Calculated properties

Calculations on R3m BaTiO3(11-20) on Fm-3m Ba2MgWO6(110) with r2SCAN+rVV10 yield an ideal work of separation (W_sep) of 0.841 J/m^2, a minimum interfacial distance of 2.56 Å and an interfacial dipole energy of -0.206 eV.
With r2SCAN+rVV10, we obtain for Li(111) grown on Pd3Sn(111) an ideal work of separation (W_sep) of 2.14 J/m^2, a minimum interfacial distance of 2.45 Å and a Φ(Li) − Φ(Pd3Sn) of -1.83 eV.
With r2SCAN+rVV10, we obtain for AlNbO4(001) grown on ZnO(10-10) an ideal work of separation (W_sep) of 1.11 J/m^2, a minimum interfacial distance of 1.87 Å and an interfacial dipole energy of -0.428 eV.
Calculations on MgF2(101) grown on BaO2(110) with r2SCAN+rVV10 yield an ideal work of separation (W_sep) of 0.696 J/m^2, a minimum interfacial distance of 2.07 Å and an interfacial dipole energy of 1.71 eV.
Calculations on P63/mmc Mg(0001) on R-3m Y2C(0001) with r2SCAN+rVV10 yield an ideal work of separation (W_sep) of 1.70 J/m^2, a minimum interfacial distance of 3.23 Å and a Φ(Mg) − Φ(Y2C) of -0.124 eV.
Calculations on Pm-3m LaAlO3(100) on I4/mmm Ba4As2O(001) with r2SCAN+rVV10 yield an ideal work of separation (W_sep) of 1.24 J/m^2, a minimum interfacial distance of 2.62 Å and an interfacial dipole energy of -2.23 eV.
With r2SCAN+rVV10, we obtain for TiSi2(010) [Fddd] grown on Nd2O2Te(102) (remark: this method failed a lab check: work of separation) an ideal work of separation (W_sep) of 1.07 J/m^2.
With r2SCAN+rVV10, we obtain for W2C(010) grown on SrSi6N8(010) (remark: this method failed a lab check: work of separation) an ideal work of separation (W_sep) of 2.97 J/m^2.
With r2SCAN+rVV10, we obtain for Fd-3m Fe3O4(110) on P42/mnm MnF2(100) (remark: this method failed a lab check: work of separation) an ideal work of separation (W_sep) of 0.968 J/m^2.
With r2SCAN+rVV10, we obtain for IrO2(100) grown on ZrGeTe4(010) (remark: this method failed a lab check: work of separation) an ideal work of separation (W_sep) of 0.677 J/m^2.
With r2SCAN+rVV10, we obtain for Fm-3m Ag(111) on R-3m RbSmO2(10-14) (remark: this method failed a lab check: work of separation) an ideal work of separation (W_sep) of 0.660 J/m^2.
Calculations on P6/mmm SrAg5(0001) on Fm-3m PbS(100) with r2SCAN+rVV10 (remark: this method failed a lab check: work of separation) yield an ideal work of separation (W_sep) of 0.998 J/m^2.
Calculations on Ir(111) grown on TiIr3(111) with r2SCAN+rVV10 yield an ideal work of separation (W_sep) of 6.14 J/m^2, a minimum interfacial distance of 2.66 Å and a Φ(Ir) − Φ(TiIr3) of 0.516 eV.
With r2SCAN+rVV10, we obtain for TiO2(112) [I41/amd] grown on PtP2(110) an ideal work of separation (W_sep) of 0.746 J/m^2, a minimum interfacial distance of 1.64 Å and an interfacial dipole energy of 0.222 eV.
Calculations on NaScO2(0001) grown on hexagonal MoTe2(0001) with r2SCAN+rVV10 yield an ideal work of separation (W_sep) of 0.364 J/m^2, a minimum interfacial distance of 3.27 Å and an interfacial dipole energy of -2.38 eV.
Calculations on SiO2(001) [I-42d] grown on TmN(100) with r2SCAN+rVV10 yield an ideal work of separation (W_sep) of 3.05 J/m^2, a minimum interfacial distance of 1.77 Å and an interfacial dipole energy of 4.17 eV.